First-principles data

Formula, System, Method, Remark, Result
"Si(100)-(2×1), with one Cl on each dimer atom", "reaction HfCl4 → HfCl3* + Cl* (opening one of the surface's Si-Si bonds), 1.18 nm² cell", HSE06-D3(BJ)//r2SCAN+rVV10, not checked against measurements, ΔEr for forming the adsorbed products from the non-interacting reactants 1.67 eV
a-InGaZnO (In:Ga:Zn = 4:2:3), "16 Ga atoms, defect-free, quenched sample 5", HSE06 on r2SCAN geometries, such values missed their lab check; a learned potential made the glass, "avg. ⁷¹Ga QCC magnitude (C_Q, all sites) 15.1 MHz; average magnitude of C_Q(⁷¹Ga) for the 13 Ga atoms bonded to 4 O 16.4 MHz; average magnitude of C_Q(⁷¹Ga) for the 3 Ga atoms bonded to 5 O 9.40 MHz"
monoclinic (P21/c) Hf0.5Zr0.5O2 with Ce on 6.25% of the cation sites, "clamped to the polar phase's (111) plane at +1% biaxial strain, in its own lowest orientation, one quasi-random Hf15Zr15Ce2O64 cell", r2SCAN+rVV10, not checked against measurements, "one third of the trace of the static dielectric tensor at fixed strain 21.0; out-of-plane static permittivity at fixed strain, long axis about 55° and twofold axis about 55° from the film normal, with the normal inside the obtuse monoclinic angle 22.2; direction-averaged optical permittivity 5.04; smallest principal value of εr^S (static) 18.7; middle eigenvalue of the static dielectric tensor at fixed strain 21.3; maximum principal value of the clamped static dielectric tensor (constant strain) 22.8"
rutile (titanium dioxide), "Ag interstitial (Agᵢ), with the pure elements as reservoirs", HSE06, a lower state may be missing; the guest may have taken a host atom's site; not checked against measurements, "defect formation energy ΔHD,q (q = +2, EF = EV) 0.01 eV"
"HfO₂:Mg (Pca2₁, 3.12% cation-site substitution, 1.56% of O sites vacant for charge balance)", "(111) film at +2% biaxial strain, one quasi-random Hf31MgO63 cell", r2SCAN+rVV10, not checked against measurements, "one third of the trace of the static dielectric tensor at fixed strain 23.1; out-of-plane static dielectric constant at fixed strain 21.6; direction-averaged optical permittivity 4.65; εa at fixed strain (static, long axis) 19.6; strain-clamped static dielectric constant εbb 25.0; static dielectric tensor component ε33 at fixed strain, with 3 along the polar axis c 24.6"
low quartz (silica), "P-vacancy pair (P_Si–V_O), net spin 0 μB at charge +3 and 1 μB at charge +2, in a metastable form at charge +2", HSE06, it has rearranged away from the named sites; the pair isn't bound at some charges; an unsure charge correction; such energies were too low in their lab check, "vertical optical emission energy, conduction band to defect, charge +3 before capture 2.27 eV; E_opt (vertical), electron photoionization to the conduction band from charge +2 6.68 eV; photon energy of vertical emission on hole capture at charge +2, if radiative 1.14 eV; Franck-Condon photoionization energy for hole release from charge +3 5.56 eV"
amorphous-phase InGaZnO₄, "O atom (bonded to 1 Ga and 3 Zn; 2.74 Å from the defect) at an O vacancy holding one H (charge +1; as H on metal; the missing O was bonded to 1 In, 1 Ga and 1 Zn; nearest metals Ga at 1.7 Å, Zn at 2.1 Å, In at 2.3 Å, Zn at 2.8 Å and Zn at 3.0 Å)", HSE06 on r2SCAN geometries, such values missed their lab check; a learned potential made the glass, oxygen-17 quadrupolar coupling C_Q -2.80 MHz
the first transition state in the aqueous oxidation of the Si-Si bond of SiH(OSiH3)(SiH3)-SiH3 (a cluster model of silicon's native oxide) by H2O2, "3 further explicit waters, etchant at 1 mol/L, multistep oxidation; at this point: Si-O forms and 2 H transfers", ωB97M-V/SMD//B3LYP-D4, -, Wiberg bond order (WBO) of the silicon–silicon bond to the leaving group 0.93; central Si atomic charge (IAO) 0.71 e; IAO charge on the leaving Si 0.33 e; Si-O Wiberg bond order (forming bond) 0.38
pristine Mo(110), "Cl atom (bonded to 3 Mo of the surface) of the adsorbed product of the step MoOCl4 → MoOCl3* + Cl*, coverage 0.89 per nm²", r2SCAN ΔSCF on r2SCAN+rVV10 geometries, not checked against measurements; the product may have lower forms, "BE(Cl 2p3/2) + Φ(adsorbate-free surface) − BE(Cl 2p3/2, Cl bonded to Mo in MoOCl₄ gas) -1.77 eV; initial-state component of the Cl 2p3/2 binding energy shift with respect to Cl bound to Mo in gaseous MoOCl₄, vacuum-referenced by adding the adsorbate-free surface's work function 0.65 eV; final-state contribution to the Cl 2p3/2 core-level shift relative to Cl bonded to Mo in gas-phase MoOCl₄, with the work function of the adsorbate-free surface added -2.42 eV"
amorphous indium-gallium oxide (1:1 In:Ga), "In atom (bonded to 5 O; 3.91 Å from the defect) at an O vacancy (charge 0; the missing O was bonded to 4 In; nearest metals In at 1.7 Å, In at 2.1 Å, In at 2.5 Å, In at 2.6 Å and Ga at 3.8 Å)", HSE06 on r2SCAN geometries, "such values missed their lab check, which had only other elements; a learned potential made the glass; includes a lasting rearrangement of the glass", C_Q (e²qQ/h) of ¹¹⁵In -276 MHz
fluorinated bixbyite In₂O₃(111) with 3.4 F/nm², "ligand transfer F* + HI → I* + HF, which hands I to a top In atom (originally bonded to 3 O and 3 F), 1.78 nm² cell", r2SCAN+rVV10, -, "iodine-indium distance in the transition-state geometry, for the bond that forms 3.25 Å; hydrogen-fluorine distance in the transition-state geometry, for the bond that forms 1.33 Å; H-I separation at the saddle point (bond broken in the reaction) 1.74 Å; F-In separation at the saddle point (bond broken in the reaction) 2.91 Å; lower bound on the imaginary frequency of the transition state 150 cm⁻¹"
Ru(C₂H₅) on Ru(0001), -, rev-vdW-DF2, -, shortest bond from adsorbate Ru to surface Ru 2.35 Å; longest intra-adsorbate Ru-C bond length 2.40 Å; longest intra-adsorbate C-H bond length 1.18 Å; adsorbate C–C bond length 1.49 Å; d_Ru–H of the adsorbed species 1.93 Å